First-principles data

Within DFT (r2SCAN), CuGeC in P3 is found to have a formation energy of 0.07 eV per atom.
Within DFT (r2SCAN), Ba₂SrGe₂ in C2/c is found to have a volume of 37.2 Å³ per atom.
rock-salt AgBr was studied in DFT (r2SCAN), where its bulk modulus equals 45 GPa. When AgBr (Fm-3m) is measured, the bulk modulus is 40.6 GPa (rock salt, 298 K, adiabatic, ultrasonic pulse).
Cs5AuSn4 in I-4 was studied in DFT (r2SCAN), where its formation energy equals -0.37 eV per atom.
Within r2SCAN+U, NiV₂O₅ in Amm2 is found to have a volume of 11.5 Å³ per atom.
Within DFT (r2SCAN), AlHf3N5 in Pm is found to have a magnetic moment of 0.00 μB per atom.
Within r2SCAN+U+rVV10, BiCoGaO₆ in P2₁ (remark: the magnetic order is undecided) is found to have a magnetic moment of 0.06 μB per atom.
Within r2SCAN+U+rVV10, MnSnVO6 in Pbcn is found to have a volume of 10.6 Å³ per atom.
MgB2C in Amm2 was studied in DFT (r2SCAN), where its magnetic moment equals 0.00 μB per atom.
rock-salt ZnO was studied in DFT (r2SCAN), where its magnetic moment equals 0.00 μB per atom. Measurements on ZnO (P63mc) find a saturation moment per atom of 0.0045 μB (298 K, defect-induced, 480 nm sputtered oxygen-tuned film; thicker films diamagnetic, SQUID magnetometry).
Cu2ZnO4 in Fd-3m was studied in hybrid DFT (HSE06), where its volume equals 10.1 Å³ per atom.
YFe₃Al₂ in P6/mmm was studied in DFT (r2SCAN), where its shear modulus equals 66 GPa and its Young's modulus equals 165 GPa.
Within DFT (r2SCAN), Zr₂FeZn in Fm-3m is found to have a formation energy of -0.15 eV per atom.
SiSe in F222 was studied in r2SCAN+rVV10, where its volume equals 24.9 Å³ per atom.
Within r2SCAN+U, NiInAlO₄ in P222₁ (remark: the magnetic order is undecided) is found to have a magnetic moment of 0.14 μB per atom.
Within DFT (r2SCAN), BaCr2SnS5 in P21/c is found to have a density of 3.83 g/cm³, an energy above competing phases of 29 meV/atom and a cohesive energy of 4.24 eV/atom.
BaScCo3 in P4/nmm was studied in DFT (r2SCAN), where its formation energy equals 0.07 eV per atom.
Within the RPA on formation and cohesion (on r2SCAN's orbitals), LiAlB₄C₄ in P6₃mc is found to have a formation energy by the RPA of -0.21 eV per atom and a cohesive energy by the RPA of 5.75 eV per atom.
BaIr(PO₄)₂ in C2/m was studied in r2SCAN+rVV10, where its density equals 5.38 g/cm³, its energy above competing phases equals 39 meV/atom and its cohesive energy equals 5.60 eV/atom.
Within DFT (r2SCAN), Sr₄CoN₃ in P2/m is found to have a volume of 23.3 Å³ per atom.
Within DFT (r2SCAN), the (100) face of Mn₂O(PO₄) in C2/c is found to have a surface energy of 0.80 J/m².
Ni9Cu3Ge10Si2 in Pm was studied in r2SCAN+rVV10, where its density equals 7.77 g/cm³, its energy above competing phases equals 68 meV/atom, its cohesive energy equals 4.64 eV/atom and its states at Fermi level equals 0.34 per eV per atom.
Within DFT (r2SCAN), Mn₃GaAl₅ in P4/nmm is found to have a formation energy of -0.24 eV per atom.
Within DFT (r2SCAN), CrRuSi₂ in P2₁ is found to have a shear modulus of 127 GPa and a Young's modulus of 316 GPa.